Calculated properties

At the PBE0-D3(BJ)/SMD//B3LYP-D4 level, Sn–O bond cleavage in Sn(OH)<sub>3</sub>-OSn(OH)<sub>3</sub> (a cluster model of SnO<sub>2</sub>) by F⁻ in aqueous solution (3 further explicit waters, etchant at 1 mol/L, a second alternative to the lowest path found, a path on which the metal first binds the new group) (remark: this method missed its lab check; the metal has fewer neighbors than in many solids, so may react far more easily than its film; the metal may hold too few waters; ωB97M-V's barriers on metals are below measured ones; forms with a further bridge, which can be much lower, were left out) shows an activation free energy at 25 °C (largest rise from the reactants or any earlier minimum) of 47.3 kJ mol⁻¹.
According to LC-ωPBE-D3(BJ)/SMD//B3LYP-D4, the aqueous cleavage of the Sb-O bond of Sb(OH)2-OSb(OH)2 (a cluster model of the native oxide of a III-V compound of Sb) by HCl (with 3 extra water molecules treated explicitly, 1 mol L⁻¹ preassembled etchant, via an associative pathway) (remark: this method missed its lab check) has a ΔG‡(25 °C, largest rise from reactants or any earlier minimum, incl. off-path) of 25.4 kJ mol⁻¹ and a log10 of the per-bond transition state theory rate in s⁻¹ at 25 °C with 1 M preformed etchant complex of 8.3.
According to DLPNO-CCSD(T)/CBS//B3LYP-D4 plus ωB97M-V/SMD solvation, aqueous Si-Ge scission with HF<sub>2</sub>⁻ as the etching species (SiH<sub>2</sub>(GeH<sub>3</sub>)-GeH<sub>3</sub> cluster for SiGe) (1 M etchant, 3 more waters treated explicitly, associative channel, distinct from the lowest-lying path found) (remark: this method missed its lab check; rough, as a constrained structure stands in for a saddle; ωB97M-V's barriers for Ge and SiGe are far above those from measured etch rates) has an activation free energy at 25 °C (largest rise from the reactants or any earlier minimum) of 95.8 kJ mol⁻¹.
At the LC-ωPBE-D3(BJ)/SMD//B3LYP-D4 level, the aqueous cleavage of the B-N bond of B(OH)2-NHBH2 (a cluster model of boron nitride) by water (helped by H3PO4) (1 M etchant, 3 more waters treated explicitly, associative channel, distinct from the lowest-lying path found) (remark: this method missed its lab check) shows an activation free energy at 25 °C (largest rise from the reactants or any earlier minimum) of 81.3 kJ mol⁻¹.
According to r2SCAN-D4/SMD//B3LYP-D4, Si–Ge bond oxidation by peracetic acid in water (SiH(SiH<sub>3</sub>)<sub>2</sub>–GeH<sub>3</sub> cluster model of SiGe) (etchant conc. 1 M, single-step oxidation, 3 added explicit H₂O) (remark: this method missed its lab check; ωB97M-V's barriers for Ge and SiGe are far above those from measured etch rates) has an activation free energy at 25 °C (largest rise from the reactants or any earlier minimum) of 84.1 kJ mol⁻¹ and a common logarithm of the transition-state theory (TST) rate per bond per second in 1 molar etchant at 25 °C of -1.9.
According to r2SCAN-D4/SMD//B3LYP-D4, the aqueous reaction of HF<sub>2</sub>⁻ and NH<sub>4</sub>⁺ with Si(NH<sub>2</sub>)<sub>3</sub>-N(SiH<sub>3</sub>)<sub>2</sub> (a model cluster for Si3N4) that breaks the Si–N bond (with 3 extra water molecules treated explicitly, 1 mol L⁻¹ preassembled etchant, via an associative pathway) (remark: this method missed its lab check; probably overstates the barrier, as another protonated group would leave first; a lower path may exist; ωB97M-V's Si-N barriers are far below those from measured etch rates) has a ΔG‡(25 °C, largest rise from reactants or any earlier minimum, incl. off-path) of 95.0 kJ mol⁻¹ and a log10 of the per-bond transition state theory rate in s⁻¹ at 25 °C with 1 M preformed etchant complex of -3.8.
At the r2SCAN-D4/SMD//B3LYP-D4 level, hydrolysis of the Ga–Sb bond in the GaSb cluster model GaCl<sub>2</sub>(H<sub>2</sub>O)-SbH<sub>2</sub> by H2O in aqueous solution (neat H₂O, hydrolytic route, 3 added explicit H₂O) (remark: this method missed its lab check; the metal has fewer neighbors than in many solids, so may react far more easily than its film; the metal may hold too few waters; ωB97M-V's barriers on metals are below measured ones) shows an activation free energy at 25 °C (largest rise from the reactants or any earlier minimum) of 86.2 kJ mol⁻¹ and a lg(k/s⁻¹) per bond from Eyring theory in pure H2O at 25 °C of -2.3.
At the r2SCAN-D4/SMD//B3LYP-D4 level, the aqueous hydrolysis of the Si-O bond of Si(NH<sub>2</sub>)<sub>3</sub>-OSiH<sub>3</sub> (SiON cluster model) assisted by H<sub>3</sub>PO<sub>4</sub> (1 M etchant, 3 more waters treated explicitly, associative channel, distinct from the lowest-lying path found) (remark: this method missed its lab check) shows an activation free energy at 25 °C (largest rise from the reactants or any earlier minimum) of 92.8 kJ mol⁻¹.